Task: estimate the r2SCAN+rVV10 on rescaled r2SCAN geometries result for He migration by the interstitial mechanism in MoN (Pnma) (remark: not checked against measurements).
Answer: diffusion barrier along [010] without ZPE correction 1.05 eV and energy barrier for [010] diffusion with zero-point vibrational energy from r2SCAN 1.02 eV